Relaxed structures from a DFT study of interstitial Be at the Ga core of the 30° Shockley partial in GaSb (F-43m)

They can include metastable forms and reference structures, such as a clean host or a free molecule. Learned potentials proposed many of the starting structures, and made any amorphous part.

The defect in the dipole's cell (BeGa288Sb288), relaxed in r2SCAN:
577
Lattice="23.1983 -21.2788 1.0439 21.9976 21.2788 -0.9209 0 0 17.3492" pbc="T T T"
Sb 13.515 10.185 -0.383
Ga 31.075 11.059 -0.32
Sb 18.604 6.638 -0.195
Sb 26.128 6.623 -0.157
Ga 21.114 7.513 -0.159
Ga 28.624 7.504 -0.215
Sb 21.086 10.168 -0.177
Sb 28.59 10.156 -0.225
Ga 23.592 11.048 -0.171
Ga 16.041 11.058 -0.249
Sb 16.069 13.723 -0.226
Ga 26.093 14.59 -0.167
Sb 23.705 3.085 -0.067
Ga 18.671 3.985 -0.121
Ga 26.198 3.969 -0.091
Sb 23.593 13.705 -0.138
Ga 18.594 14.597 -0.147
Sb 26.122 17.246 -0.091
Sb 18.661 17.255 -0.064
Ga 21.184 18.155 -0.033
Sb 21.339 -0.449 0.08
Ga 23.83 0.433 0.062
Ga 16.46 0.452 0.064
Ga 21.493 -3.1 0.2
Sb 14.018 -0.48 0.153
Ga 14.035 -3.143 0.306
Ga 29.045 -3.102 0.286
Sb 31.686 -7.502 0.445
Ga 11.607 -6.827 0.499
Sb 11.626 -4.213 0.509
Sb 34.224 -3.887 0.468
Sb 9.077 -7.585 0.636
Ga 34.206 -6.568 0.553
Ga 6.608 -3.124 0.768
Ga 36.769 -3.028 0.92
Sb 6.657 -0.447 0.924
Ga 4.224 0.487 1.031
Sb 44.609 -0.458 1.173
Ga 42.136 0.447 1.234
Sb 4.568 3.127 1.299
Sb 36.912 -0.377 1.367
Ga 7.123 3.993 1.373
Sb 7.179 6.654 1.48
Ga 37.311 4.061 1.62
Sb 37.348 6.698 1.653
Ga 9.715 7.503 1.696
Sb 12.36 3.048 1.835
Sb 34.824 3.227 1.824
Ga 32.342 7.588 1.811
Sb 32.333 10.223 1.834
Ga 12.255 11.097 1.761
Sb 14.811 6.638 1.867
Sb 17.313 10.174 1.931
Sb 10.367 -0.671 2.003
Ga 14.866 3.979 1.954
Ga 29.937 3.986 2.023
Sb 22.37 6.628 2.021
Sb 29.876 6.642 1.952
Ga 17.33 7.517 1.958
Ga 24.872 7.508 2.01
Sb 24.839 10.161 1.996
Ga 27.337 11.041 1.952
Ga 19.829 11.051 1.989
Sb 19.845 13.709 2.021
Sb 27.329 13.692 1.983
Ga 22.355 14.595 2.043
Sb 19.938 3.094 2.074
Sb 27.451 3.092 2.088
Ga 22.439 3.974 2.087
Sb 22.409 17.251 2.126
Ga 24.915 18.152 2.107
Sb 25.093 -0.455 2.245
Sb 32.493 -0.437 2.194
Ga 20.094 0.445 2.249
Ga 27.57 0.44 2.224
Ga 22.773 -17.262 2.343
Sb 17.607 -0.447 2.294
Ga 12.735 0.44 2.265
Sb 20.273 -18.166 2.374
Sb 22.833 -14.607 2.426
Ga 25.343 -13.722 2.441
Ga 22.823 -6.641 2.446
Sb 22.76 -3.988 2.38
Ga 17.752 -3.1 2.4
Ga 25.261 -3.106 2.389
Ga 17.843 -13.705 2.49
Sb 17.848 -11.056 2.519
Sb 25.365 -11.064 2.475
Ga 20.346 -10.175 2.473
Ga 27.88 -10.185 2.525
Sb 20.323 -7.523 2.459
Sb 27.871 -7.526 2.501
Ga 15.312 -6.658 2.536
Sb 15.271 -4.004 2.484
Sb 30.344 -3.979 2.494
Ga 30.386 -6.638 2.586
Ga 10.335 -3.26 2.614
Ga 32.854 -3.052 2.558
Sb 32.94 -11.095 2.692
Ga 12.845 -10.214 2.66
Sb 12.832 -7.573 2.694
Ga 34.794 0.714 2.659
Sb 35.477 -7.503 2.751
Ga 7.822 -6.706 2.819
Sb 7.838 -4.064 2.883
Ga 38.01 -6.652 2.975
Ga 8.109 0.455 2.993
Sb 38.071 -3.99 3.052
Ga 40.62 -3.124 3.157
Sb 3.079 -0.46 3.205
Ga 0.618 0.46 3.26
Sb 40.895 -0.468 3.378
Ga 38.424 0.396 3.446
Sb 8.43 3.071 3.53
Sb 38.546 3.086 3.717
Ga 36.105 7.566 3.841
Ga 10.997 3.886 3.927
Sb 10.993 6.577 3.898
Ga 33.622 4.178 3.982
Sb 33.582 6.787 3.978
Ga 13.514 7.501 4.01
Sb 13.517 10.178 3.957
Ga 31.078 11.085 4.016
Sb 18.597 6.634 4.148
Ga 28.621 7.527 4.12
Sb 28.591 10.178 4.113
Ga 16.042 11.053 4.086
Sb 16.068 13.716 4.107
Sb 16.15 3.095 4.168
Sb 31.205 3.097 4.175
Ga 18.665 3.978 4.224
Ga 26.191 3.979 4.244
Sb 26.13 6.632 4.18
Ga 21.11 7.512 4.183
Sb 21.086 10.169 4.164
Ga 23.593 11.051 4.17
Sb 23.603 13.709 4.203
Ga 18.591 14.591 4.192
Ga 26.107 14.597 4.173
Sb 26.156 17.257 4.249
Sb 23.702 3.091 4.269
Sb 18.654 17.248 4.277
Ga 21.171 18.151 4.307
Sb 21.372 -0.449 4.413
Sb 28.802 -0.449 4.423
Ga 16.293 0.45 4.434
Ga 23.85 0.441 4.399
Ga 31.276 0.415 4.373
Sb 24.011 -18.156 4.501
Ga 26.528 -17.255 4.523
Ga 21.502 -3.101 4.539
Sb 13.792 -0.471 4.548
Ga 19.026 -17.266 4.557
Sb 19.083 -14.609 4.636
Sb 26.597 -14.599 4.613
Ga 21.583 -13.72 4.603
Sb 21.597 -11.063 4.638
Ga 24.103 -10.179 4.64
Sb 24.085 -7.524 4.624
Ga 19.072 -6.642 4.63
Sb 19.012 -3.99 4.567
Sb 26.537 -3.992 4.579
Ga 14.009 -3.12 4.648
Ga 29.043 -3.095 4.624
Ga 29.12 -13.72 4.682
Sb 29.155 -11.056 4.707
Ga 16.602 -10.178 4.699
Sb 16.579 -7.529 4.691
Ga 26.595 -6.647 4.654
Sb 14.115 -11.08 4.793
Ga 31.681 -10.175 4.833
Sb 31.696 -7.498 4.778
Ga 11.545 -6.643 4.847
Sb 34.248 -3.878 4.784
Ga 34.218 -6.564 4.879
Sb 11.521 -3.974 4.862
Sb 9.065 -7.553 4.976
Ga 6.668 -3.143 5.105
Ga 36.825 -3.082 5.224
Sb 6.917 -0.475 5.213
Ga 34.904 0.71 5.178
Ga 4.417 0.455 5.339
Sb 44.564 -0.461 5.518
Sb 37.203 -0.46 5.628
Ga 42.107 0.456 5.573
Sb 4.595 3.114 5.631
Ga 7.137 3.984 5.695
Sb 7.189 6.649 5.806
Ga 37.353 4.069 5.899
Sb 37.365 6.705 5.981
Ga 9.721 7.503 6.027
Sb 34.881 3.215 6.064
Ga 12.255 11.099 6.096
Sb 12.32 3.03 6.192
Sb 14.797 6.623 6.212
Ga 32.329 7.62 6.156
Sb 32.327 10.245 6.174
Ga 14.845 3.956 6.301
Ga 29.926 3.993 6.313
Sb 29.872 6.649 6.28
Ga 17.319 7.511 6.3
Sb 17.306 10.173 6.272
Sb 24.839 10.159 6.337
Ga 27.337 11.036 6.297
Ga 19.824 11.05 6.329
Sb 27.324 13.686 6.333
Sb 19.946 3.096 6.414
Sb 27.446 3.094 6.417
Ga 22.446 3.976 6.429
Sb 22.374 6.629 6.36
Ga 24.875 7.506 6.35
Sb 19.842 13.709 6.362
Ga 22.353 14.598 6.38
Ga 24.916 18.161 6.436
Sb 32.767 -0.365 6.463
Sb 22.409 17.256 6.461
Sb 17.638 -0.45 6.57
Sb 25.084 -0.454 6.593
Ga 20.115 0.447 6.557
Ga 27.558 0.441 6.569
Sb 20.263 -18.16 6.706
Ga 22.766 -17.258 6.681
Sb 22.762 -3.986 6.722
Ga 17.754 -3.103 6.725
Ga 25.263 -3.105 6.728
Sb 22.832 -14.603 6.764
Ga 17.857 -13.699 6.82
Ga 25.34 -13.71 6.78
Sb 25.369 -11.053 6.812
Ga 20.351 -10.171 6.813
Sb 20.324 -7.519 6.802
Sb 27.886 -7.511 6.837
Ga 22.825 -6.639 6.787
Sb 15.274 -4.007 6.805
Sb 30.376 -3.95 6.821
Ga 12.568 0.425 6.767
Sb 17.854 -11.051 6.858
Ga 27.886 -10.172 6.864
Ga 15.318 -6.659 6.862
Ga 30.406 -6.617 6.917
Ga 32.892 -3.006 6.865
Sb 32.942 -11.096 7.027
Ga 12.846 -10.214 6.958
Sb 12.836 -7.575 6.958
Sb 35.475 -7.502 7.086
Ga 10.306 -3.256 7.142
Ga 7.817 -6.722 7.178
Ga 38.014 -6.672 7.315
Sb 7.817 -4.082 7.264
Sb 38.072 -4.016 7.394
Ga 40.612 -3.127 7.498
Sb 3.1 -0.447 7.483
Ga 7.94 0.483 7.5
Ga 0.621 0.459 7.566
Sb 40.896 -0.47 7.727
Sb 10.29 -0.664 7.756
Ga 38.455 0.468 7.777
Sb 8.393 3.095 7.888
Sb 38.539 3.127 8.043
Ga 33.609 4.111 8.223
Sb 10.983 6.586 8.241
Ga 36.109 7.579 8.167
Ga 10.976 3.9 8.277
Sb 33.604 6.741 8.275
Sb 13.513 10.186 8.295
Ga 13.507 7.508 8.35
Ga 16.04 11.059 8.431
Ga 31.076 11.058 8.374
Sb 16.167 3.091 8.504
Sb 31.178 3.138 8.487
Sb 18.602 6.641 8.484
Sb 26.13 6.624 8.522
Ga 21.113 7.515 8.52
Ga 28.625 7.504 8.465
Sb 21.084 10.17 8.502
Sb 28.591 10.156 8.455
Ga 23.59 11.05 8.509
Sb 16.065 13.725 8.458
Sb 23.591 13.706 8.543
Ga 18.589 14.6 8.533
Ga 26.091 14.591 8.513
Ga 31.377 0.491 8.578
Sb 23.71 3.087 8.612
Ga 18.669 3.988 8.558
Ga 26.205 3.971 8.588
Sb 26.119 17.247 8.59
Sb 18.652 17.259 8.623
Ga 21.175 18.158 8.648
Sb 28.893 -0.439 8.709
Ga 16.456 0.453 8.743
Sb 24.007 -18.158 8.835
Ga 26.528 -17.26 8.85
Sb 14.015 -0.48 8.83
Sb 21.343 -0.446 8.762
Ga 23.835 0.435 8.75
Ga 19.033 -17.263 8.897
Sb 26.598 -14.603 8.942
Ga 21.585 -13.717 8.942
Sb 19.002 -3.983 8.907
Sb 26.554 -3.981 8.913
Ga 21.495 -3.098 8.877
Sb 19.085 -14.606 8.974
Ga 29.124 -13.731 9.013
Sb 21.603 -11.061 8.976
Sb 29.155 -11.063 9.042
Ga 16.594 -10.177 9.035
Ga 24.108 -10.175 8.979
Sb 16.566 -7.526 9.031
Sb 24.096 -7.519 8.96
Ga 19.061 -6.637 8.969
Ga 26.606 -6.637 8.989
Ga 14.034 -3.143 8.983
Ga 29.066 -3.088 8.952
Sb 14.096 -11.053 9.127
Sb 31.692 -7.5 9.115
Sb 34.229 -3.884 9.113
Ga 31.679 -10.178 9.168
Ga 11.607 -6.826 9.177
Ga 34.212 -6.57 9.217
Sb 11.625 -4.213 9.186
Sb 9.078 -7.586 9.322
Ga 6.607 -3.125 9.449
Ga 36.796 -3.115 9.547
Sb 6.65 -0.448 9.609
Ga 4.214 0.485 9.719
Sb 37.171 -0.477 9.866
Sb 44.58 -0.454 9.864
Ga 42.096 0.445 9.939
Sb 4.566 3.126 9.978
Ga 7.121 3.993 10.05
Ga 37.332 4.054 10.245
Sb 7.177 6.655 10.156
Sb 37.359 6.695 10.31
Sb 34.813 3.309 10.392
Ga 9.714 7.505 10.371
Ga 12.251 11.103 10.437
Ga 34.965 0.712 10.478
Sb 12.359 3.048 10.511
Sb 14.809 6.64 10.544
Ga 32.369 7.542 10.498
Sb 32.345 10.187 10.515
Ga 14.865 3.98 10.63
Sb 29.889 6.63 10.626
Ga 17.327 7.521 10.637
Sb 17.309 10.18 10.613
Ga 27.339 11.038 10.631
Sb 10.366 -0.672 10.683
Ga 29.961 3.974 10.698
Sb 22.372 6.627 10.697
Ga 24.874 7.506 10.689
Sb 24.84 10.16 10.673
Ga 19.825 11.056 10.667
Sb 19.839 13.713 10.703
Sb 27.33 13.689 10.661
Ga 22.349 14.599 10.722
Sb 32.567 -0.419 10.81
Sb 19.941 3.094 10.75
Sb 27.473 3.086 10.761
Ga 22.443 3.974 10.764
Sb 22.4 17.256 10.807
Ga 24.907 18.155 10.785
Sb 25.145 -0.45 10.911
Ga 12.733 0.441 10.942
Ga 20.094 0.445 10.927
Ga 27.645 0.434 10.887
Sb 20.255 -18.166 11.049
Ga 22.761 -17.264 11.021
Sb 17.607 -0.448 10.97
Sb 22.829 -14.608 11.102
Ga 25.34 -13.72 11.116
Sb 25.367 -11.062 11.15
Ga 20.35 -10.173 11.146
Sb 20.328 -7.52 11.133
Ga 22.829 -6.637 11.12
Sb 22.771 -3.983 11.053
Ga 17.751 -3.101 11.075
Ga 25.274 -3.102 11.062
Ga 17.851 -13.704 11.156
Sb 17.852 -11.055 11.191
Ga 27.883 -10.179 11.199
Sb 27.879 -7.518 11.175
Ga 15.312 -6.662 11.212
Sb 15.271 -4.007 11.16
Sb 30.361 -3.963 11.164
Ga 32.881 -3.05 11.218
Ga 12.847 -10.223 11.335
Ga 30.397 -6.627 11.257
Ga 10.335 -3.261 11.291
Sb 32.937 -11.093 11.367
Sb 12.833 -7.58 11.369
Sb 35.469 -7.494 11.429
Ga 7.823 -6.711 11.502
Sb 7.84 -4.068 11.562
Ga 38.001 -6.645 11.662
Ga 8.11 0.457 11.668
Sb 38.047 -3.979 11.75
Ga 40.597 -3.109 11.84
Sb 3.053 -0.456 11.891
Ga 0.582 0.459 11.954
Sb 40.793 -0.448 12.08
Ga 38.278 0.419 12.182
Sb 8.431 3.072 12.205
Sb 38.491 3.099 12.401
Ga 36.113 7.543 12.51
Ga 10.997 3.888 12.602
Sb 10.992 6.579 12.573
Sb 13.514 10.185 12.632
Ga 33.664 4.053 12.711
Sb 33.615 6.692 12.66
Ga 13.512 7.505 12.685
Ga 31.09 11.058 12.696
Ga 34.883 0.673 12.843
Sb 16.15 3.093 12.842
Sb 18.597 6.633 12.821
Ga 28.634 7.513 12.798
Sb 21.085 10.168 12.837
Sb 28.597 10.165 12.788
Ga 16.036 11.066 12.767
Ga 23.593 11.051 12.844
Sb 16.056 13.733 12.797
Ga 26.106 14.597 12.846
Sb 23.714 3.088 12.941
Sb 31.217 3.074 12.864
Ga 18.665 3.977 12.898
Ga 26.207 3.97 12.919
Sb 26.139 6.625 12.854
Ga 21.109 7.511 12.857
Sb 23.603 13.709 12.876
Ga 18.581 14.603 12.871
Sb 26.157 17.256 12.921
Sb 18.634 17.261 12.96
Ga 21.155 18.157 12.986
Sb 21.39 -0.45 13.08
Sb 28.881 -0.445 13.096
Ga 16.292 0.448 13.108
Ga 23.875 0.437 13.061
Ga 31.399 0.409 13.096
Sb 23.998 -18.157 13.18
Ga 18.997 -17.278 13.233
Ga 26.519 -17.256 13.198
Sb 19.015 -3.992 13.24
Ga 21.506 -3.102 13.211
Sb 13.792 -0.474 13.222
Sb 19.07 -14.618 13.312
Sb 26.592 -14.601 13.288
Ga 21.573 -13.725 13.279
Sb 21.593 -11.067 13.313
Ga 24.101 -10.181 13.314
Sb 24.087 -7.524 13.298
Ga 19.072 -6.645 13.303
Ga 26.599 -6.645 13.329
Sb 26.547 -3.989 13.252
Ga 14.009 -3.124 13.322
Ga 29.054 -3.092 13.299
Ga 29.116 -13.72 13.357
Sb 29.152 -11.056 13.382
Ga 16.601 -10.188 13.373
Sb 16.579 -7.537 13.365
Sb 14.116 -11.099 13.465
Ga 31.677 -10.174 13.508
Sb 31.688 -7.496 13.456
Ga 11.546 -6.652 13.522
Sb 11.523 -3.981 13.536
Sb 34.213 -3.866 13.483
Ga 34.206 -6.555 13.558
Sb 9.07 -7.573 13.652
Ga 6.668 -3.14 13.778
Ga 36.779 -3.064 13.926
Sb 6.917 -0.474 13.884
Ga 4.418 0.457 14.008
Sb 44.5 -0.453 14.211
Ga 42.018 0.45 14.283
Sb 4.595 3.115 14.303
Sb 37.039 -0.432 14.429
Ga 7.136 3.986 14.368
Sb 7.189 6.65 14.48
Ga 37.316 4.053 14.614
Sb 37.349 6.69 14.667
Ga 9.721 7.505 14.701
Ga 32.358 7.557 14.84
Sb 32.34 10.198 14.85
Ga 12.252 11.106 14.771
Sb 12.321 3.029 14.866
Sb 34.884 3.099 14.864
Sb 14.797 6.623 14.885
Sb 17.306 10.172 14.943
Be 34.847 0.662 14.981
Ga 14.846 3.956 14.974
Ga 29.941 3.974 15.014
Sb 22.375 6.626 15.03
Sb 29.882 6.63 14.959
Ga 17.318 7.51 14.972
Ga 24.877 7.503 15.02
Sb 24.84 10.156 15.007
Ga 27.339 11.033 14.967
Ga 19.824 11.05 15.001
Sb 19.843 13.709 15.031
Sb 27.326 13.683 15.002
Sb 19.947 3.093 15.083
Sb 27.455 3.085 15.096
Ga 22.448 3.972 15.098
Ga 22.353 14.598 15.05
Sb 22.41 17.256 15.128
Ga 24.917 18.161 15.106
Sb 17.642 -0.453 15.24
Ga 20.121 0.444 15.221
Ga 27.58 0.43 15.231
Sb 25.098 -0.457 15.259
Sb 32.731 -0.374 15.308
Sb 20.236 -18.164 15.386
Ga 22.746 -17.263 15.356
Sb 22.821 -14.607 15.44
Sb 22.763 -3.988 15.395
Ga 17.754 -3.106 15.398
Ga 25.264 -3.108 15.4
Ga 12.57 0.424 15.44
Ga 17.844 -13.713 15.499
Ga 25.332 -13.715 15.454
Sb 17.848 -11.062 15.535
Sb 25.363 -11.058 15.487
Ga 20.345 -10.177 15.488
Ga 27.88 -10.177 15.539
Sb 20.322 -7.524 15.476
Sb 27.879 -7.517 15.514
Ga 15.317 -6.666 15.535
Ga 22.823 -6.642 15.46
Sb 15.274 -4.012 15.478
Sb 30.362 -3.959 15.504
Ga 12.847 -10.229 15.632
Sb 12.836 -7.588 15.631
Ga 30.395 -6.622 15.598
Ga 32.87 -3.015 15.594
Sb 32.94 -11.094 15.702
Sb 35.466 -7.492 15.766
Ga 7.818 -6.723 15.845
Ga 10.307 -3.257 15.814
Sb 7.818 -4.083 15.933
Ga 37.997 -6.638 16.004
Sb 38.04 -3.971 16.102
Sb 3.103 -0.447 16.146
Ga 40.589 -3.114 16.185
Ga 0.625 0.46 16.223
Ga 7.946 0.485 16.168
Sb 10.294 -0.665 16.424
Sb 40.786 -0.455 16.458
Ga 38.313 0.503 16.615
Sb 8.396 3.096 16.56
Sb 38.525 3.156 16.764
Sb 10.984 6.587 16.914
Ga 36.097 7.569 16.856
Ga 10.978 3.901 16.95
Ga 33.611 4.054 16.999
Sb 33.604 6.698 16.995
Ga 13.508 7.507 17.022
Sb 16.168 3.089 17.176
Sb 31.163 3.1 17.197
Ga 31.282 0.44 17.341
Sb 28.818 -0.457 17.426
Sb 24.006 -18.158 17.503
Ga 26.528 -17.26 17.52
Ga 19.03 -17.261 17.587
Sb 26.597 -14.603 17.614
Ga 21.578 -13.719 17.62
Sb 24.087 -7.526 17.636
Ga 19.058 -6.641 17.643
Sb 19 -3.986 17.58
Sb 26.538 -3.993 17.591
Sb 19.078 -14.606 17.656
Ga 29.123 -13.732 17.687
Sb 21.598 -11.064 17.651
Sb 29.153 -11.066 17.717
Ga 16.589 -10.183 17.712
Ga 24.103 -10.181 17.654
Sb 16.564 -7.531 17.706
Ga 26.595 -6.647 17.666
Sb 14.091 -11.061 17.807
Ga 31.677 -10.179 17.843
